Calculated properties

When the point defect Fe_Nb (site 2 of 2) in orthorhombic NbIr (space group Pmma, orthorhombic) (1-in-12 replacement) is calculated with PBEsol, the average DOS within approximately ±0.4 eV of the Fermi level is 0.816 states/eV per atom, the near-E_F spin polarization is -3.33 % and the largest atomic spin magnetic moment is 1.531 μ_B. We ran PBEsol on tetragonal Ca2Pt7GaSi3 (space group I-4m2, tetragonal) and found that its average DOS within approximately ±0.4 eV of the Fermi level is 0.280 states/eV per atom. When Ir4Ga3Al (space group P4/mmm) is calculated with r2SCAN, the average DOS within approximately ±0.4 eV of the Fermi level is 0.291 states/eV per atom. When the point defect Mo_Si in tetragonal ditantalum silicide (Ta2Si) (space group I4/mcm, tetragonal) (1-in-8 replacement) is calculated with HSE12, the average DOS within approximately ±0.4 eV of the Fermi level is 0.442 states/eV per atom.